Computed values

BaZrO3 (space group Pm-3m), cleavage on the (100) plane, cubic perovskite structure, cut between atomic planes 2.10 Å apart, with Zr and O outermost on one side and Ba and O on the other | PBEsol on rescaled r2SCAN geometries (remark: not checked against measurements) | ideal cleavage strength (rigid separation, estimated at the opening where the r2SCAN stress peaks) 18.1 GPa